Formula & Space group & Case & Theory & Result & experiment \\
\hline
LiCa2In & Fm-3m & - & r2SCAN meta-GGA & net moment 0.00 μB/atom & - \\
YBiCl6 & P-6 & - & r²SCAN+rVV10 & energy of formation -1.96 eV/atom & - \\
MnCo3B & Pm-3m & - & r2SCAN meta-GGA & density 7.48 g/cm³; energy above competing phases 247 meV/atom; cohesive energy 4.70 eV/atom; states at Fermi level 0.51 per eV per atom & - \\
Hf3GeO7 & R3m & - & GGA-PBE & net moment 0.00 μB/atom & - \\
BaPa2TiN5 & Immm & - & r2SCAN meta-GGA & density 9.03 g/cm³; energy above competing phases 39 meV/atom; cohesive energy 6.57 eV/atom; states at Fermi level 0.36 per eV per atom & - \\
Ba2FeOsO6 & Fm-3m & - & GGA-PBE & volume 13.3 Å³/atom & - \\
NaLa3CdO6 & R-3c & - & r²SCANh & theoretical band gap 4.79 eV & - \\
ScCo3Al2 & P-3m1 & - & GGA-PBE & net moment 0.00 μB/atom & - \\
Ca2YSbO6 & R-3 & - & HSE06 hybrid DFT & theoretical band gap 5.85 eV & - \\
Si2AsH7 & Cmc21 & - & r²SCAN+D4 & lattice energy 45.3 kJ/mol & - \\
Lu2Ni2Pb & P4/mbm & no spin & r2SCAN meta-GGA & shear modulus 36 GPa; Young's modulus 95 GPa & - \\
ZrNbN & P4/nmm & - & r2SCAN meta-GGA & theoretical band gap 0.00 eV & - \\
GdMg8Rh & P4/m & - & r2SCAN meta-GGA & volume 22.0 Å³/atom & - \\
LuSc2Pt4In & P4/mmm & - & r2SCAN meta-GGA & net moment 0.00 μB/atom & - \\
KCu3S2 & R-3m & - & GGA-PBE & density 3.13 g/cm³; energy above competing phases 12 meV/atom; cohesive energy 3.44 eV/atom & KCu3S2 (CsAg3S2 type, C2/m): density = 4.46 g/cm³ (X-ray density, X-ray diffraction) \\
Ce2(CN2)3 & C2/m & - & r²SCAN+rVV10 & volume 14.3 Å³/atom & - \\